First-principles data

Calculations on a neutral Sc-on-Pt antisite in ScPt2Zn (space group I4/mmm) (32-atom cell, from the pure elements) with MACE-MPA-0 (machine-learned potential) yield a formation energy of 1.31 eV.